formula	symmetry	method	remark	result	expt.
tetragonal CaCu$_{2}$Ge$_{2}$	I4/mmm	DFT-PBEsol	-	electrical resistivity at 300 K 9.8 micro-ohm cm	-
monoclinic Zr$_{2}$HIBr$_{5}$	Pm	optB86b-vdW	-	ρ$_{calc}$ 4.45 g/cc; energy relative to competing phases 57 meV atom⁻¹; density of states at the Fermi level 0.14 per eV per atom	-
monoclinic NaBe$_{2}$F$_{5}$	C2	r2SCAN+rVV10	without LO-TO splitting	top zone-centre optical mode 989 1/cm	-
zinc-blende MgSe	F-43m	DFT (r2SCAN)	-	electronic part of the relative permittivity (ε$_{el}$) 4.24	MgSe (rock salt, Fm-3m): electronic permittivity 5.9
hexagonal Sc$_{2}$HfO	P6$_{3}$/mmc	phonons alone in r2SCAN, at 300 K	-	electron mean free path at 300 K 2.3 nm	-
orthorhombic CaPtCd	Pnma	DFT (r2SCAN)	-	E$_{form}$ -0.79 eV/atom	-
orthorhombic ZnSO$_{4}$	Cmcm	r2SCAN+rVV10	-	ρ$_{calc}$ 4.11 g/cc; energy relative to competing phases -65 meV atom⁻¹; energy of cohesion 4.31 eV/atom	ZnSO4 (Pnma): cohesive energy 2389 kJ/mol (atomisation enthalpy at 298 K); ZnSO4 (zinkosite, Pnma): density 3.883 g/cm³ (298 K)
rhombohedral Li$_{3}$Al$_{2}$	R$\bar{3}$m	phonons alone in r2SCAN, at 300 K	-	electron mean free path at 300 K 16.6 nm	-